We ran MS-B86bl on ScTaCoSi2 [C2/m] and found that its mean density of states in a window of roughly ±0.2 eV centred on EF is 0.620 states/eV per atom.
When AuCu2Li [I-4m2] is calculated with LAK, the mean density of states in a window of roughly ±0.2 eV centred on EF is 0.252 states/eV per atom and the avg. Fermi velocity vF is 10.32 10⁵ m/s.
We ran AM05 on Cs2H2SSe [P-1] (pressurized to 1.5 GPa) and found that its conduction-band effective mass is 0.43 m0.
When Fr4NaAg3S4 [C2/m] (pressurized to 1 GPa) is calculated with r2SCAN, the maximum distance from Fr to its first-shell neighbors is 4.072 Å and the ΔV/V0 is -5.504 %.
We ran HSE06 on a freestanding sheet of ordered GeS1.5Se0.5 and found that its electron affinity χ is 5.51 eV.
We ran PBEsol on ordered TiVSi0.5Ge0.5 [I4mm] and found that its ΔEf is -0.67 eV per atom.
We ran r2SCAN on CdPbF6 [R-3] and found that its density is 7.422 g/cc, its nearest-neighbor distance averaged over all atoms is 2.143 Å, its unit-cell parameter a is 6.832 Å, its unit-cell edge length c is 7.199 Å and its ⟨dNN⟩ (Cd site, 12-fold coordination) is 2.611 Å.
We ran r2SCAN+D3(BJ) on CClN [P4/nmm] and found that its ΔEf is 0.29 eV per atom.
When S2As2O9 [P21/c] is calculated with optB88-vdW, the hole effective mass (harmonic mean over directions) is 2.931 m0.
When TaTiIr10 [Pmmm] is calculated with PBEsol, the mean density of states in a window of roughly ±0.4 eV centred on EF is 0.745 states/eV per atom.
When MnGaSbS [R3m] is calculated with PBEsol+SOC (remark: not the ground state), the mean density of states in a window of roughly ±0.2 eV centred on EF is 0.157 states/eV per atom, the maximum atom-resolved spin moment is 4.313 μ_B and the highest atom-resolved orbital moment mL in absolute value is 0.002 μ_B.
We ran MACE-MPA-0 (machine-learned potential) on Ca3CrO6 [R3] and found that its shear modulus (VRH average) is 26.30 GPa, its Young's modulus (Voigt–Reuss–Hill average) is 70.96 GPa, its second-order elastic constant C11 is 155.1 GPa, its second-order elastic constant C12 is 78.04 GPa, its second-order elastic constant C13 is 63.21 GPa and its second-order elastic constant C33 is 69.47 GPa.
When YNbS4 [C2/c] is calculated with r2SCAN, the ΔEf is -1.55 eV per atom.
We ran r2SCAN on ordered InGaSn0.5Ge0.5S3 [Amm2] and found that its ΔEf is -0.40 eV per atom.
We ran HSE06 on rock-salt CdTe [Fm-3m] ((110) plane strained biaxially by +1.5%) and found that its mean density of states in a window of roughly ±0.2 eV centred on EF is 0.315 states/eV per atom, its avg. Fermi velocity vF is 5.184 10⁵ m/s, its strain energy per atom is 2.625 meV per atom and its avg. in-plane stress (+ = tension) is 1.218 GPa.
We ran rMS-RPBEl on Ti3IrPt2Si3 [P3m1] and found that its calculated energy band gap is 0.00 eV.
When Na2MgSnCl6 [R3] is calculated with PBEsol, the lowest zone-centre optic mode frequency (negative when imaginary) is 72.82 cm^-1.
We ran WC on CdMoF6 [R-3] and found that its V/N is 14.4 A^3/atom.
We ran HSE06 on Cd2CoPtN [P4/mmm] and found that its V/N is 15.2 A^3/atom.
We ran PBEsol on Hf3PN [Cmcm] and found that its ΔEf is -1.46 eV per atom.
We ran PET-OMat-S (machine-learned potential) on Ag2FeGeSe4 [Pmn21] (remark: not the ground state) and found that its V/N is 25.4 A^3/atom.
We ran r2SCAN on Si3Ge7 [I-4m2] and found that its calculated energy band gap is 0.56 eV.
We ran rev-vdW-DF2 on C6NH6Br3 [P21/m] ((001) plane strained biaxially by -2%) (remark: doubtful) and found that its conduction-band effective mass is 2.26 m0.
We ran r2SCAN on ordered Pd5AuSe0.5S0.5 [I4/mmm] (uniaxial strain ε = +2% along [001]) and found that its unit-cell parameter a is 5.600 Å, its unit-cell edge length c is 14.33 Å, its density is 11.60 g/cc, its nearest-neighbor distance averaged over all atoms is 2.564 Å, its shortest center-to-vertex distance in the Se coordination polyhedron is 2.512 Å and its maximum distance from Se to its first-shell neighbors is 2.512 Å.